Calculated properties

r2SCAN molecular dynamics run on pristine copper (100) surface, recoil ejection of Cu from the surface, kick 50° from the outward normal at a random open azimuth to the Cu atom, which has 8 Cu-Cu bonds to the surface and is outermost, 1.01 nm² cell at 0 K, one trajectory after a recoil of 8.799 eV (remark: may be off, as the trajectory didn't conserve energy well) finished: maximum restoring force F_max on Cu = 1.56 eV/Å, displacement of Cu along the outward surface normal at the maximum restoring force = 2.66 Å, polar emission angle as the Cu comes clear of the surface = 71 °, lateral kinetic energy of the Cu atom as it clears the surface = 3.30 eV, kinetic energy of the substrate when Cu clears the surface = 0.32 eV, maximum displacement magnitude among slab atoms when the Cu recoil has just cleared the surface = 0.46 Å